Simulation summary

Q: What does r²SCAN give for a random hcp Ru0.667Rh0.333 alloy?
A: The mean Bader charge of Ru is 0.08 e and the mean Bader charge of Rh is -0.16 e.

Task: estimate the LDA result for perovskite-type SrSnO3 ((001) film at 0% biaxial strain, space group Pnma, pseudocubic axes a ≤ b) (remark: the same calculation in PBEsol on the r2SCAN+rVV10 structure missed its lab check).
Answer: optical permittivity along a 4.37, optical permittivity along b 4.36 and optical permittivity along c 4.38

Task: estimate the ωB97M-V//ωB97X-D3(BJ) result for gaseous MoOCl(OH) (name: chloro(hydroxo)oxomolybdenum) (remark: not checked against measurements).
Answer: vertical ionization energy 9.10 eV, adiabatic ionization energy 8.73 eV, vertical electron affinity 1.48 eV, adiabatic electron affinity 1.69 eV and anion vertical detachment energy 1.86 eV

Task: estimate the transition-state theory on r2SCAN+rVV10 result for the reaction MoO2Cl2 → MoO2Cl* + Cl* at a full inhibitor layer of ethanol (bound by EtOH → C2H5O* + ½ H2; 4.7 per nm²) on bare Cu(111) slab (1.48 nm² cell, gas at 10 Pa) (remark: not checked against measurements; the product can fall back, so it assumes a further step that takes 1 s; with estimated vibrations).
Answer: log10 of the net rate per site in s⁻¹, ignoring competing reactions (250 °C) 1.8, log10 of the net rate per site in s⁻¹, ignoring competing reactions (400 °C) 1.5 and log10 of the net rate per site in s⁻¹, ignoring competing reactions (550 °C) 0.1

Task: estimate the r2SCAN+rVV10 result for the reaction O-H* + HfCpCl3 → O-HfCl3* + CpH (HfCpCl3 = trichloro(cyclopentadienyl)hafnium) on monoclinic ZrO2(-111), hydroxylated (4.5 bridging OH per nm²) (1.33 nm² cell).
Answer: zero-point correction to the transition-state energy (relative to the separated reactants) -0.14 eV

Task: estimate the r2SCAN+rVV10 result for the reaction N-H* + Ru(EtCp)(NC4H4) → N-Ru(NC4H4)* + EtCpH (Ru(EtCp)(NC4H4) = (ethylcyclopentadienyl)(pyrrolyl)ruthenium) on AlN(0001), with NH2 on three in four of the top Al atoms and NH3 on the rest (1.00 nm² cell) (remark: not checked against measurements; a structure isn't fully relaxed; the polar slab has an unscreened field).
Answer: reaction energy (from the separated reactants to the separated products) 2.39 eV and desorption energy of the gaseous product 2.61 eV

Q: What does TASK on r2SCAN geometries give for Cl-doped SnO2 (P42/mnm, 1.04% of O sites substituted, 5.7×10²⁰ cm⁻³) (periodic array of neutral dopants, at the undoped r2SCAN lattice, site symmetry mm2, no spin-orbit coupling) (remark: the same calculation in HSE06 missed its lab check; another form is close in energy, and other methods may prefer it)?
A: The calculated change in the band gap (undoped host with as many electrons in jellium) is -0.010 eV, the rise of the absorption edge (undoped host with as many electrons in jellium) is 0.949 eV, the optical effective mass (undoped host with as many electrons in jellium) is 0.357 m_e and the unscreened plasma energy (undoped host with as many electrons in jellium) is 1.49 eV.

Q: What does r²SCAN give for a free-standing 0.73 nm thick (111) film of Mo (space group Im-3m) (8 atomic layers)?
A: The density of states at the Fermi level is 0.950 states/(eV atom).

Q: What does optB88-vdW//rev-vdW-DF2 give for the reaction Mo(NH)F3* → Mo(NH)F2* + F* on Mo/N-terminated β-Mo2N(001) (remark: the same calculation in rev-vdW-DF2 missed its lab check)?
A: The activation barrier from the adsorbed reactant is 1.05 eV.

Task: estimate the r2SCAN-D4//rev-vdW-DF2 result for solid Ti(C5Me5)2(NH2) (molecular crystal, space group P21/c, 4 formula units per primitive cell) (remark: the same calculation in rev-vdW-DF2 missed its lab check on differences between like compounds).
Answer: static sublimation energy (no vibrations) 103.8 kJ/mol, sublimation enthalpy at 298 K (estimated as the static energy minus 2RT) 98.9 kJ/mol and D4 dispersion part of the static sublimation energy 71.4 kJ/mol

Task: estimate the r2SCAN+rVV10 result for atomic F adsorbed on fluorinated anatase TiO2(101), with 5.2 terminal F and 5.2 bridging F per nm² (coverage 0.86 per nm²).
Answer: deformation energy of the surface 1.68 eV, interaction energy of the deformed adsorbate and surface -2.49 eV, nonlocal dispersion term of the adsorption energy -0.13 eV, zero-point energy change on adsorption 0.06 eV and highest harmonic wavenumber of the adsorbate 491 cm-1

Task: estimate the r2SCAN+rVV10 result for the reaction SiCl3CH3(g) → SiCl2CH3* + Cl* (dissociative adsorption) at two neighbouring atoms of a step's edge (bare Si and bare Si) on otherwise H-terminated 4H-SiC(000-1) with bilayer steps (2.62 nm² cell).
Answer: length of the new Si-Si bond in the product 2.47 Å and length of the new Cl-Si bond in the product 2.11 Å

Task: estimate the B3LYP-D4/C-PCM result for the third transition state in the aqueous oxidation of the Si-Si bond of Si(SiH3)F2-SiH3 (a cluster model of silicon) by HO2⁻ (3 further explicit waters, etchant at 1 mol/L, multistep oxidation; at this point: Si-O forms and Si-O breaks).
Answer: Si-Si distance (bond to the leaving group) 2.333 Å, magnitude of the imaginary frequency 71 cm-1, Si-O distance (forming bond) 2.783 Å and angle between the forming bond and the bond to the leaving group 49 degrees

Q: What does r²SCAN give for an O atom (bonded to 3 In and 1 Zn; to 2 In and 2 Zn without the defect; 2.83 Å from the defect) at an O vacancy holding one H (charge -1; as H on metal; the missing O was bonded to 2 In and 1 Zn; nearest metals In at 1.9 Å, In at 2.0 Å, In at 2.6 Å, Ga at 3.2 Å and Ga at 3.3 Å) in InGaZnO4 quenched into the amorphous state at 270 K ps⁻¹ (remark: not checked against measurements; a learned potential made the glass; metals trap two of the electrons, and in HSE06 such forms are almost never as stable as charge +1; includes a lasting rearrangement of the glass; without the cell's charged background, about 0.2 eV higher per unit of positive charge; with the core hole its sign may differ)?
A: The initial-state O 1s binding-energy shift (relative to its element's mean in the defect-free film) is 0.00 eV and the initial-state O 1s binding-energy shift (relative to the same atom without the defect) is 0.26 eV.

Task: estimate the B2GP-PLYP-D3(BJ)//ωB97X-D3(BJ) result for gaseous Si(nPr)Cl3 (name: trichloro(propyl)silane) (remark: not checked against measurements).
Answer: vertical ionization energy 10.91 eV, adiabatic ionization energy 10.04 eV and anion vertical detachment energy 2.46 eV

Task: estimate the r2SCAN+rVV10 result for a C atom (in C16H36MgN4; bonded to 2 N and C; one of 2 alike) of reacted bis(N,N'-diisopropylacetamidinato)magnesium (turned into C16H36MgN4 (with H2 from the slab, on O)) on α-cristobalite SiO2 (101) with silanol number αOH = 4.9 nm⁻² (single silanols) (coverage 0.61 per nm²) (remark: other products may be lower).
Answer: shortest bond length C-N 1.32 Å, longest bond length C-N 1.34 Å, bond length C-C 1.50 Å and height above the adsorbate-free surface's top heavy atom 2.5 Å

Q: What does transition-state theory on optB88-vdW//r2SCAN+rVV10 give for the reaction RuCpEt(CO)2 → Ru(C5H5)Et(CO)* + CO* (RuCpEt(CO)2 = dicarbonyl(cyclopentadienyl)(ethyl)ruthenium) at a full inhibitor layer of aniline (bound by aniline → C6H6N* + ½ H2; 1.9 per nm²), less one molecule per cell, on bare Ru(0001) slab (1.57 nm² cell, gas at 10 Pa) (remark: not checked against measurements; with estimated vibrations)?
A: The log10 of the rate constant of the reaction from the adsorbed state in s⁻¹ (250 °C) is 11.3.

Q: What does r2SCAN ΔSCF on HSE06 geometries give for an N atom (bonded to 2 Si at 1.62 Å with an angle of 128°; 3.5 Å from the defect's centre; 3.7 Å into the amorphous Si3N4 from the interface) at an N vacancy (charge -1; 5.8 Å into the amorphous Si3N4 from the interface) in a stack of Si3N4 capped with SiO2 (remark: atoms' shifts narrowly missed their lab check; one small model of the interface)?
A: The core-level N 1s binding-energy shift (relative to the same atom without the defect) is -2.71 eV.

Q: What does ωB97M-V//ωB97X-D3(BJ) give for the gas-phase dissociation Hf(NHMe)4⁺ → Hf(NHMe)3⁺ + NHMe (remark: not checked against measurements)?
A: The dissociation energy at 0 K is 2.32 eV.

Q: What does r²SCAN give for Si on N's site in beta-Si3N4 (space group P63/m) (charge +1, C3 symmetry, atom: the defect's Si, with 1 N and 3 Si as neighbours)?
A: The single-atom (Einstein) wavenumber (stiffest axis, with all other atoms held) is 555 cm-1, the single-atom (Einstein) wavenumber (middle axis, with all other atoms held) is 555 cm-1 and the single-atom (Einstein) wavenumber (softest axis, with all other atoms held) is 364 cm-1.

Q: What does ωB97M-V//ωB97X-D3(BJ) give for the gas-phase dissociation BEt2⁺ → BEt + C2H5⁺ (remark: not checked against measurements)?
A: The dissociation energy at 0 K is 5.25 eV.

Q: What does GGA-PBEsol give for the band of the Ge-H stretch of GeH bonded to Ge and two Si (one mode per cell) at the reacting site after the step NH3(g) → NH2* + H* (at the two atoms of one dimer (bare Ge and bare Ge)) on (001) face of silicon (2×1 structure, rest of the surface covered with H) (2.4 nm² cell) (remark: not checked against measurements; the product may have lower forms)?
A: The infrared intensity (per cell, field normal to the surface) is 18 km/mol.

Q: What does r2SCAN-D4//ωB97X-D3(BJ) give for the gas-phase ligand exchange Hf(N(CH3)2)4 + BH3 → HfH(N(CH3)2)3 + BH2N(CH3)2 (remark: not checked against measurements)?
A: The reaction enthalpy at 298 K is -75.6 kJ/mol.

Task: estimate the r2SCAN+rVV10 result for one Hf atom on defect-free freestanding single-layer 1T-SnS2 (at its deepest site) (remark: the spin state depends on the k-mesh).
Answer: Hirshfeld moment of Hf 0.17 μB and net spin moment 2 μB